Calculated properties

clean β-Si3N4(0001) surface, surface N atom (bonded to 2 Si, and to W of the adsorbate; 0.3 Å below the adsorbate-free surface's top heavy atom; one of 2 alike) beside the adsorbed product of the step WF5* → WF4* + F* (earlier: WF6 dissociates at its bond to F), coverage 0.67 per nm² / r²SCAN ΔSCF on r²SCAN+rVV10 geometries (remark: its lab check passed, but had no case like this; the surface is metastable, as it has a lower form; the product may have lower forms; less sure, as electrons probably drifted into a level that the hole pulls down) / BE(N 1s) relative to E_vac of the surface prior to adsorption (single-line experimental calibration): 403.24 eV / ΔEB(N 1s) relative to the substrate line: 0.60 eV / final-state component of the N 1s CLS (referenced to the substrate line): -0.47 eV
fluorinated monoclinic HfO2(001) surface with 7.6 bridging F atoms per nm², N atom (bonded to 2 C and Si, and to Hf of the surface) of intact adsorbed SiMe2(NMe2)2, coverage 0.95 per nm² / PBEsol ΔSCF on r²SCAN+rVV10 geometries (remark: its lab check passed, but had no case like this; one of several forms of this termination; the surface is metastable, as it has a lower form) / BE(N 1s) relative to E_vac of the surface prior to adsorption (single-line experimental calibration): 404.71 eV